Task: estimate the DFT-r2SCAN result for IrPdSi$_{2}$ in No. 26.
Answer: modulus of rigidity 91.6 GPa, Young's modulus E 237 GPa, Poisson coefficient 0.30, volumetric mass density 10.2 g/cm³, bulk modulus under hydrostatic loading 192 GPa and universal anisotropy index A^U 0.68

Q: What does r2SCAN+U give for Ga$_{2}$CrVO$_{6}$ in No. 146?
A: The modulus of rigidity is 76.2 GPa, the Young's modulus E is 206 GPa, the Poisson coefficient is 0.35, the volumetric mass density is 5.70 g/cm³, the bulk modulus under hydrostatic loading is 228 GPa and the universal anisotropy index A^U is 1.1.